First-principles data

Crystal	System	Functional	Greatest force pulling the OSiCl3 back [eV/Å]	Rise of the OSiCl3 at the greatest force [Å]	Angle of its flight from the normal (as the OSiCl3 comes clear) [degrees]	Kinetic energy of its lateral motion (as the OSiCl3 comes clear) [eV]	Kinetic energy of its rotation and vibration (as the OSiCl3 comes clear) [eV]	Kinetic energy of the slab (as the OSiCl3 comes clear) [eV]
α-quartz SiO₂(0001) originally carrying 9.7 geminal silanols per square nanometre, with Cl in place of OH at 9.7 per square nanometre	recoil ejection of OSiCl3 from the surface, COM kick to OSiCl₃ along the outward normal, E_recoil = 21.11 eV, 1 O-Si bond to slab, group's O at depth 2.95 Å from topmost atom, A_cell = 1.44 nm², T = 0 K, one run	r²SCAN molecular dynamics	7.48	1.61	20	0.52	2.33	3.61